Simulation summary

GGA-PBEsol gives an isolated sheet of tin disulfide (-2.4% biaxial strain in its plane) a mh* (harmonic average over directions) of 0.429 m₀, a strain energy of 13.96 meV atom⁻¹ and an avg. in-plane σ2D (tension > 0) of -2.507 N/m. r²SCAN gives Co₄Pt₅Cu (P4/mmm) (+2% biaxial strain in the (001) plane) a calculated electronic band gap of 0.00 eV. OFR2 predicts that SrNi₃O₄ (Pm3̄n) has an electronic DOS in a window of about ±0.4 eV centered on the Fermi energy of 0.411 states/eV per atom. PET-OMat-S+D3(BJ) (machine-learned potential) predicts that CCl₂Se₄ (Pna2₁) has a lowest zone-centre optic mode frequency (negative when imaginary) of 14.22 cm-1.